Computed values

OFR2 gives Zr6RuSi2 (No. 189) (lattice fixed to that of Zr6RuGa2) a density of states N(E) averaged over approximately E_F ± 0.2 eV of 0.995 states/eV per atom.

HSE06 gives BaZn2Si (No. 160) a density of states N(E) averaged over approximately E_F ± 0.2 eV of 0.325 states/eV per atom and an average v_F of 4.459 10⁵ m/s.

r2SCAN predicts that GaAl4P4Bi (No. 160) has a density of states N(E) averaged over approximately E_F ± 0.2 eV of 0.078 states/eV per atom.

HSE06 predicts that Ni6Cu2Zn (No. 69) (remark: doubtful: the cell isn't fully relaxed) has a density of states N(E) averaged over approximately E_F ± 0.2 eV of 0.343 states/eV per atom, a spin polarisation of the electronic states near the Fermi level of -25.41 % and a maximum local spin moment of 0.825 μ_B.

PBEsol predicts that BaRu2Sb2 (I4/mmm) has a density of states N(E) averaged over approximately E_F ± 0.2 eV of 0.390 states/eV per atom.

SOGGA11 gives Co2NiCu3Sn2 (No. 6) a density of states N(E) averaged over approximately E_F ± 0.2 eV of 0.793 states/eV per atom, a spin polarisation of the electronic states near the Fermi level of -32.47 % and a maximum local spin moment of 0.833 μ_B.

HSE06 predicts that La2Rh4PdAs3 (No. 115) has a density of states N(E) averaged over approximately E_F ± 0.2 eV of 0.344 states/eV per atom.

vdW-DF gives Rb (rubidium) (No. 139) a density of states N(E) averaged over approximately E_F ± 0.2 eV of 0.775 states/eV per atom, an average v_F of 8.027 10⁵ m/s, a G_H of 1.89 GPa, a Young's modulus (Voigt–Reuss–Hill average) of 5.17 GPa, a structural energy difference ΔE relative to the bcc phase of 0.00 meV/atom and a ν_H of 0.370. As measured, Rb (bcc (A2), Im-3m) has a shear modulus of 0.912 GPa. As measured, Rb (bcc, Im-3m) has a Young's modulus of 2.35 GPa and a Poisson's ratio of 0.29.

LDA predicts that PtNi2Ge4 (No. 166) (biaxial ε_∥ = -2.4%, (0001) plane) has a density of states N(E) averaged over approximately E_F ± 0.2 eV of 0.337 states/eV per atom, an elastic strain energy of 16.22 meV/atom and a mean in-plane stress (negative in compression) of -7.554 GPa.

HSE06 gives Cu3AsSe4 (No. 215) (under uniaxial strain of -3% in the [001] direction) a density of states N(E) averaged over approximately E_F ± 0.2 eV of 0.161 states/eV per atom.

TASK predicts that Zr3O (No. 182) (biaxial ε_∥ = -1%, (0001) plane) has a density of states N(E) averaged over approximately E_F ± 0.2 eV of 0.543 states/eV per atom.

PBEsol gives TaTi4W5 (No. 123) a density of states N(E) averaged over approximately E_F ± 0.2 eV of 1.422 states/eV per atom, a C11 of 278.8 GPa, a C12 of 174.5 GPa, a C13 of 183.9 GPa, a C33 of 280.8 GPa and a C44 of 49.22 GPa.

LDA predicts that ScPt5Sb (P4/mmm) has a density of states N(E) averaged over approximately E_F ± 0.2 eV of 0.177 states/eV per atom.

PBEsol predicts that Pd5PbP (No. 123) has a density of states N(E) averaged over approximately E_F ± 0.2 eV of 0.403 states/eV per atom, a G_H of 47.18 GPa, a Young's modulus (Voigt–Reuss–Hill average) of 129.5 GPa, a C11 of 233.9 GPa, a C12 of 175.4 GPa and a C13 of 117.5 GPa.

LDA (VWN) gives CaCrO2 (No. 123) (lattice fixed to that of CaCuO2) a density of states N(E) averaged over approximately E_F ± 0.2 eV of 0.804 states/eV per atom, an average v_F of 2.347 10⁵ m/s, a spin polarisation of the electronic states near the Fermi level of 48.88 % and a maximum local spin moment of 1.773 μ_B.

TASK gives β-MoB (Cmcm) (-0.5% biaxial strain in the (100) plane) a density of states N(E) averaged over approximately E_F ± 0.2 eV of 0.406 states/eV per atom and an average v_F of 6.235 10⁵ m/s.

LAK gives YTiVIr2 (No. 119) (lattice fixed to that of YTiNbIr2) a density of states N(E) averaged over approximately E_F ± 0.2 eV of 0.694 states/eV per atom.

OFR2 gives Mn5AlSi4 (No. 123) a density of states N(E) averaged over approximately E_F ± 0.2 eV of 0.492 states/eV per atom and a maximum local spin moment of 2.304 μ_B.

PBEsol predicts that Ta2W3C2N3 (No. 38) (biaxial ε_∥ = -3%, (010) plane) has a density of states N(E) averaged over approximately E_F ± 0.2 eV of 0.186 states/eV per atom, an elastic strain energy of 56.25 meV/atom and a mean in-plane stress (negative in compression) of -29.50 GPa.

OFR2 predicts that Hf2CS MAX phase (P63/mmc) has a density of states N(E) averaged over approximately E_F ± 0.2 eV of 0.178 states/eV per atom.

HSE06 predicts that ZnHg2SSe2 (P3m1) (at 3 GPa) has a density of states N(E) averaged over approximately E_F ± 0.2 eV of 0.288 states/eV per atom.

r2SCAN gives In2BiSb (P21/m) (+0.75% biaxial strain in the (100) plane) (remark: doubtful: it relaxed to a cell whose proportions differ from the given one's by over 8%) a density of states N(E) averaged over approximately E_F ± 0.2 eV of 0.293 states/eV per atom, an elastic strain energy of 0.567 meV/atom and a mean in-plane stress (negative in compression) of 0.267 GPa.

optB88-vdW predicts that Ti2Mo2CN (No. 44) (biaxial ε_∥ = -1.5%, (100) plane) has a density of states N(E) averaged over approximately E_F ± 0.2 eV of 0.953 states/eV per atom, an elastic strain energy of 5.330 meV/atom and a mean in-plane stress (negative in compression) of -4.062 GPa.

PBEsol predicts that Cu2InGa4 (No. 12) has a density of states N(E) averaged over approximately E_F ± 0.2 eV of 0.335 states/eV per atom.